* a Si vacancy with added 3 H near the interface of SiO2 on the polar faces of 4H-SiC, 0.7 Å into the 4H-SiC from interface 1, the Si face, (0001), of 4H-SiC against SiO2: HISS (remark: one site in one model; the passivant doesn't stay bonded at the defect; the defect moves or rebonds away from this site; includes a wider rearrangement of the stack; its rebonding leaves an atom further out short of a bond; its depth differs with its charge; the same calculation in HSE06 missed its lab check) +4/+1 CTL referenced to the 4H-SiC VBM 0.13 eV